{"formula": "CuAgS2C2O6F6", "sg": "R3", "xc": "LDA", "remark": "doubtful: the cell and its end members may not have kept one structure", "excess enthalpy over a mechanical mixture of R-3 AgSCO3F3 and R-3 CuSCO3F3 [meV per atom]": 1.963}